DFT results

At the r2SCAN+U+rVV10 level, CrMn5O12 in C2/m shows a rms displacement along one axis at 298 K (Mn) of 0.068 Å, a rms displacement along one axis at 298 K (Cr) of 0.078 Å and a rms displacement along one axis at 298 K (O) of 0.077 Å.
According to DFT (r2SCAN), PdGeS in Pca21 has a rms displacement along one axis at 298 K (Pd) of 0.065 Å, a rms displacement along one axis at 298 K (Ge) of 0.072 Å and a rms displacement along one axis at 298 K (S) of 0.071 Å.
According to DFT (r2SCAN), SnMgSr in Pnma has a rms displacement along one axis at 298 K (Sr) of 0.107 Å, a rms displacement along one axis at 298 K (Mg) of 0.113 Å and a rms displacement along one axis at 298 K (Sn) of 0.097 Å.
At the DFT (r2SCAN) level, Rb3MgH5 in I4/mcm shows a rms displacement along one axis at 298 K (Rb) of 0.169 Å, a rms displacement along one axis at 298 K (Mg) of 0.146 Å and a rms displacement along one axis at 298 K (H) of 0.244 Å.
At the DFT (r2SCAN) level, Sm3CuSiS7 in P63 shows a rms displacement along one axis at 298 K (Sm) of 0.083 Å, a rms displacement along one axis at 298 K (Cu) of 0.104 Å, a rms displacement along one axis at 298 K (Si) of 0.079 Å and a rms displacement along one axis at 298 K (S) of 0.086 Å.
According to r2SCAN+rVV10, CdAs2 (cadmium diarsenide) in Pna21 has a rms displacement along one axis at 298 K (Cd) of 0.128 Å and a rms displacement along one axis at 298 K (As) of 0.109 Å.
According to r2SCAN+U, AlGaMnO4 in Cmcm has a rms displacement along one axis at 298 K (Mn) of 0.077 Å, a rms displacement along one axis at 298 K (Ga) of 0.074 Å, a rms displacement along one axis at 298 K (Al) of 0.071 Å and a rms displacement along one axis at 298 K (O) of 0.080 Å.
At the r2SCAN+rVV10 level, AlGaBaTe4 in P4/nbm shows a rms displacement along one axis at 298 K (Ba) of 0.132 Å, a rms displacement along one axis at 298 K (Ga) of 0.120 Å, a rms displacement along one axis at 298 K (Al) of 0.117 Å and a rms displacement along one axis at 298 K (Te) of 0.120 Å.
At the DFT (r2SCAN) level, ZnV2Te2O10 in P-1 shows a rms displacement along one axis at 298 K (Zn) of 0.091 Å, a rms displacement along one axis at 298 K (V) of 0.074 Å, a rms displacement along one axis at 298 K (Te) of 0.076 Å and a rms displacement along one axis at 298 K (O) of 0.091 Å.
According to DFT (r2SCAN), ScGdSi in I4/mmm has a rms displacement along one axis at 298 K (Gd) of 0.080 Å, a rms displacement along one axis at 298 K (Sc) of 0.089 Å and a rms displacement along one axis at 298 K (Si) of 0.082 Å.
At the r2SCAN+rVV10 level, MnAsS4 in C2/m shows a rms displacement along one axis at 298 K (Mn) of 0.081 Å, a rms displacement along one axis at 298 K (As) of 0.091 Å and a rms displacement along one axis at 298 K (S) of 0.090 Å.
At the DFT (r2SCAN) level, GaSr6N5 in P63/mcm shows a rms displacement along one axis at 298 K (Sr) of 0.095 Å, a rms displacement along one axis at 298 K (Ga) of 0.079 Å and a rms displacement along one axis at 298 K (N) of 0.103 Å.
According to r2SCAN+U, V2Ni2SrO8 in R-3 has a rms displacement along one axis at 298 K (Sr) of 0.131 Å, a rms displacement along one axis at 298 K (Ni) of 0.075 Å, a rms displacement along one axis at 298 K (V) of 0.070 Å and a rms displacement along one axis at 298 K (O) of 0.096 Å.
At the r2SCAN+rVV10 level, CdZnSe2 in Pmn21 shows a rms displacement along one axis at 298 K (Cd) of 0.140 Å, a rms displacement along one axis at 298 K (Zn) of 0.122 Å and a rms displacement along one axis at 298 K (Se) of 0.114 Å.
According to r2SCAN+U, VNiMg14O16 in P4/mmm has a rms displacement along one axis at 298 K (Mg) of 0.063 Å, a rms displacement along one axis at 298 K (Ni) of 0.058 Å, a rms displacement along one axis at 298 K (V) of 0.053 Å and a rms displacement along one axis at 298 K (O) of 0.063 Å.
At the r2SCAN+U level, Ti2NiMgO6 in R3 shows a rms displacement along one axis at 298 K (Mg) of 0.071 Å, a rms displacement along one axis at 298 K (Ni) of 0.065 Å, a rms displacement along one axis at 298 K (Ti) of 0.061 Å and a rms displacement along one axis at 298 K (O) of 0.070 Å.
According to DFT (r2SCAN), Pd2Zr4N in Fd-3m has a rms displacement along one axis at 298 K (Zr) of 0.074 Å, a rms displacement along one axis at 298 K (Pd) of 0.096 Å and a rms displacement along one axis at 298 K (N) of 0.073 Å.
According to DFT (r2SCAN), SrSiO3 in Pm-3m has a rms displacement along one axis at 298 K (Sr) of 0.056 Å, a rms displacement along one axis at 298 K (Si) of 0.053 Å and a rms displacement along one axis at 298 K (O) of 0.063 Å.
According to r2SCAN+rVV10, Au2Tl2P2Se6 in C2/m has a rms displacement along one axis at 298 K (Tl) of 0.205 Å, a rms displacement along one axis at 298 K (Au) of 0.154 Å, a rms displacement along one axis at 298 K (P) of 0.123 Å and a rms displacement along one axis at 298 K (Se) of 0.168 Å.
At the DFT (r2SCAN) level, VMg2LaN4 in Pmn21 shows a rms displacement along one axis at 298 K (La) of 0.089 Å, a rms displacement along one axis at 298 K (Mg) of 0.085 Å, a rms displacement along one axis at 298 K (V) of 0.066 Å and a rms displacement along one axis at 298 K (N) of 0.088 Å.
According to DFT (r2SCAN), BaZn2Sn2O7 in I4/mmm has a rms displacement along one axis at 298 K (Ba) of 0.082 Å, a rms displacement along one axis at 298 K (Zn) of 0.083 Å, a rms displacement along one axis at 298 K (Sn) of 0.056 Å and a rms displacement along one axis at 298 K (O) of 0.090 Å.
According to DFT (r2SCAN), BaY2Si3O10 in P21/m has a rms displacement along one axis at 298 K (Ba) of 0.093 Å, a rms displacement along one axis at 298 K (Y) of 0.074 Å, a rms displacement along one axis at 298 K (Si) of 0.070 Å and a rms displacement along one axis at 298 K (O) of 0.095 Å.
According to r2SCAN+rVV10, SiSe (silicon monoselenide) in Cmc21 has a rms displacement along one axis at 298 K (Si) of 0.113 Å and a rms displacement along one axis at 298 K (Se) of 0.135 Å.
At the DFT (r2SCAN) level, hcp yttrium shows a rms displacement along one axis at 298 K (Y) of 0.097 Å.